Computed values

At the DFT (PBE) level, rhombohedral In3Ag12Tm5 (No. 166) (remark: 4f moments left out) shows a magnetization M of 0.00 μB/atom.
At the DFT (PBE) level, tetragonal ordered Cs0.2Rb0.8Au (No. 87) shows a magnetization M of 0.00 μB/atom.
According to hybrid DFT (HSE06), Nb(BO3)(TeO3) (P3) has a magnetization M of 0.00 μB/atom.
According to DFT (r2SCAN), orthorhombic CoHf6Si3 (No. 71) has a magnetization M of 0.00 μB/atom.
According to r2SCAN+rVV10, cubic ordered RbI0.75Br0.25 (No. 221) has a magnetization M of 0.00 μB/atom.
According to DFT (r2SCAN), Fe2Co2Al (R-3m) has a magnetization M of 1.70 μB/atom.
At the DFT (r2SCAN) level, tetragonal PaYRa2O6 (No. 87) shows a magnetization M of 0.00 μB/atom.
According to r2SCAN+rVV10, tetragonal Au2Bi4O9 (No. 114) has a magnetization M of 0.00 μB/atom.
According to DFT (r2SCAN), hexagonal Cr3GdGe2 (No. 191) has a magnetization M of 0.00 μB/atom.
According to DFT (r2SCAN), rhombohedral InScSe2 (No. 166) has a magnetization M of 0.00 μB/atom.
At the DFT (r2SCAN) level, cubic Ti3MnN4 (No. 221) shows a magnetization M of 0.44 μB/atom.
At the r2SCAN+rVV10 level, cubic AuCs2SbCl6 (No. 225) shows a magnetization M of 0.00 μB/atom.
According to DFT (PBE), cubic Zr3O4 (No. 220) has a magnetization M of 0.00 μB/atom.
At the DFT (PBE) level, orthorhombic MnLi3As2 (No. 72) shows a magnetization M of 0.00 μB/atom.
According to DFT (r2SCAN), tetragonal CoCaLi2O4 (No. 121) has a magnetization M of 0.62 μB/atom.
At the DFT (r2SCAN) level, orthorhombic HfPb2F8 (No. 62) shows a magnetization M of 0.00 μB/atom.
According to HSE06+D3, monoclinic Hg3Tl2S4 (No. 15) has a magnetization M of 0.00 μB/atom.
According to DFT (r2SCAN), cubic HfCs2F6 (No. 225) has a magnetization M of 0.00 μB/atom.
According to r2SCAN+U, trigonal MnAg2F6 (No. 162) (remark: the magnetic order is undecided) has a magnetization M of 0.33 μB/atom.
At the DFT (r2SCAN) level, tetragonal BaTl4SBr4 (No. 139) shows a magnetization M of 0.00 μB/atom.
According to DFT (r2SCAN), hexagonal InMgSm (No. 189) (remark: 4f moments left out) has a magnetization M of 0.00 μB/atom.
At the DFT (r2SCAN) level, triclinic Ti3Pb2Rb4O7 (No. 2) shows a magnetization M of 0.00 μB/atom.
At the r2SCAN+rVV10 level, trigonal Zr2ScLiS6 (No. 162) shows a magnetization M of 0.00 μB/atom.
At the DFT (r2SCAN) level, rhombohedral CuCo2 (No. 166) (remark: the magnetic order is undecided) shows a magnetization M of 1.19 μB/atom.